DFT results

Mg2CuAlSe4 (I-42m), Bi substitutional on Mg, 1 out of 8 / r2SCAN / M_tot per cell: 1 Bohr magnetons / highest spin moment of any atom: 0.307 Bohr magnetons
Sr3Ca4Zn (P4/mmm), neutral Ca-on-Sr antisite (site 1 of 2), relative to the pure elements, supercell of 32 atoms / PBEsol / formation enthalpy: -0.04 eV
EuHg3, (0001) film, roughly 8 Å in thickness, outermost Eu sites occupied by Y / PBEsol / vacuum work function: 4.19 eV
Hf3S4Se2 (P31m), sheet, 3 monolayers / HSE06+D3 (remark: doubtful) / EA: 4.87 eV
Y3ScIr4 (P4/mmm), (110)-oriented surface, film 6.9 angstroms in thickness / HSE06 / vacuum work function: 3.90 eV
Ru2Rh2Co5Pt (C2/m) / MACE-MPA-0 (machine-learned potential) / G_VRH: 124.6 GPa / Young's modulus E in the Hill approximation: 317.5 GPa / maximum zone-centre phonon frequency ω_max of the modelled cell: 220.4 cm⁻¹ / Poisson's ratio (Voigt–Reuss–Hill average): 0.274 / isotropic aggregate V_P: 5.903 km/s / polycrystalline shear wave velocity: 3.292 km/s
Ni7PtSi4 (I-42m) / PBEsol / K_0: 191 GPa
ordered Sc7Hf0.5Ti0.5 (Amm2), neutral Sc vacancy (site 7 of 7), relative to the pure elements, supercell of 32 atoms / r2SCAN+SOC (remark: doubtful: it includes the strain energy of another functional's geometry) / formation enthalpy: 2.35 eV
Ti4CoSn (P4/mcc), (101)-oriented surface, film 8.0 angstroms in thickness / PBEsol / surface energy: 1.62 J m-2
BaRh2GaAs (I4mm) / PBEsol / N(E) within ~0.4 eV of E_F: 0.365 states/eV per atom
TiNb3Ga2 (Cmmm) / PBEsol / lattice parameter along the a axis: 3.561 Å / b-axis length: 12.99 Å / c: 4.213 Å / volumetric mass density: 7.942 g/cm^3 / nearest-neighbor distance averaged over all atoms: 2.757 Å / shortest interatomic distance d_min: 2.756 Å
Fe2PdNi6, (001) film, thickness t ≈ 7 Å (ordered-cell indices), Pt substitution at the outermost Ni sites / SOGGA / N(E) within ~0.2 eV of E_F: 1.100 states/eV per atom / DOS spin polarization near E_F: -67.24 % / highest spin moment of any atom: 2.931 Bohr magnetons
Hg3Se2Te (Pmm2), Al substitutional on Hg (site 4 of 4), 1 out of 12 / r2SCAN+D4 (remark: doubtful) / substitutional energy: -1.09 eV
MgTiZn2, (110) film, roughly 9 Å in thickness, outermost Mg sites occupied by Cd / PBEsol / N(E) within ~0.2 eV of E_F: 0.709 states/eV per atom
Mn2Fe (C2/c), (001)-oriented surface, film 9.8 angstroms in thickness / vdW-DF-cx / N(E) within ~0.2 eV of E_F: 1.293 states/eV per atom
CdMg5O6 (Cm) / PBEsol / volume per atom: 12.6 Å³/atom